crystal, space group, case, method, remark, energy of formation [eV per atom]
AsAuBrSb, R3m, -, PET-OMAD-S+D3(BJ) (machine-learned potential), -, 0.1
C2MoSi, P3m1, "P3m1 configuration, 38% heteroatomic pairs", DFT-PBEsol, doubtful: it includes the strain energy of another functional's geometry, 0.2
GeNiRe, F-43m, -, DFT-PBEsol, -, 0.5
Ga2Ge2Se5, P-3m1, -, DFT (LDA), -, -0.4